| crystal | symmetry | functional | energy of formation [eV/atom] |
|---|---|---|---|
| AgNiAl3 | P3m1, no. 156 | PBEsol | -0.33 |
| TaIrCo2 | P4/mmm, no. 123 | PBEsol | -0.42 |